First-principles data

a (010)-oriented monoclinic ordered NbAs0.5P0.5 surface [Pc, no. 7] (film 9.6 angstroms in thickness) was studied in PBE, where its work function equals 3.93 eV. Within PBEsol, a (010)-oriented orthorhombic TiMo3CN surface [Imm2, no. 44] (film 8.5 angstroms in thickness) is found to have a work function of 4.12 eV. Within PBEsol, a (010)-oriented orthorhombic TaVNbWO8 surface [Imm2, no. 44] (film 10.2 angstroms in thickness) is found to have a work function of 4.19 eV. A sheet of trigonal VSeTe [P-3m1, no. 164] (thickness 1 layer) was studied in LDA (remark: doubtful), where its work function equals 5.52 eV. Within PW91, the (110) surface of cubic cobalt mononitride (CoN) [F-43m, no. 216] (film 7.5 angstroms in thickness) is found to have a work function of 5.23 eV. Within PBE, a (11-20)-oriented trigonal PdPtTe2 surface [P-3m1, no. 164] (film 8.4 angstroms in thickness) is found to have a work function of 4.65 eV. A (111) film of AuGa2 (t ≈ 7 Å, outermost Ga atoms replaced with In) was studied in PBEsol+SOC, where its work function equals 3.92 eV. Within r2SCAN, the (0001) surface of hexagonal elemental thallium (Tl) [P63/mmc, no. 194] (film 8.3 angstroms in thickness) is found to have a work function of 3.68 eV. As measured, Tl (P63/mmc) has a work function of 3.84 eV (contact potential difference).